Calculated properties

r2SCAN+rVV10 gives ClHfN (R-3m) (at 300 K) a median mean free path of heat carriers of 34 nm, a median velocity of the phonons responsible for heat conduction of 2.6 km/s and a κ-weighted median phonon relaxation time of 13 ps.

r²SCAN gives STi2 (Pnnm) (at 600 K) a cutoff frequency for 50% of the phonon heat transport of 105 cm-1 and a cutoff frequency for 90% of the phonon heat transport of 201 cm-1.

PBEsol with spin–orbit coupling gives PtRhZn2 (Fm-3m) an energy below which phonons contribute half of the electrical resistivity at 77 K of 13 meV.

r2SCAN+U gives In2O5V (Cmcm) (remark: has imaginary modes) a largest imaginary phonon frequency of -228 cm-1 and an ω_max of 791 cm-1.